{"compound": "MgBiIO6", "space_group": "P312", "system": "for T = 600 K", "method": "r2SCAN meta-GGA", "median mean free path (MFP) of heat-conducting phonons [nm]": 9.4, "median phonon group velocity (heat-carrying modes) [km/s]": 2.4, "median lifetime of the phonons responsible for heat conduction [ps]": 3.8}